r²SCAN molecular dynamics gives the recoil ejection of SiCl from the surface of hydrogen-terminated silicon (100)-(2×1) with singly capped dimer atoms and 5.1 × 10¹⁴ cm⁻² of chlorine in place of hydrogen (whole SiCl group kicked along the outward surface normal, 3 Si–Si bonds to the surface, group's Si atom 1.93 Å below the topmost atom, 1.18 nm² cell, 0 K) (remark: this method missed its lab check on differences between elements' cohesive energies; the threshold for a recoil of one of its atoms alone could be quite different) a threshold recoil energy of 9.30 eV and a ratio of the threshold recoil energy to the frozen-atom removal energy of 1.49.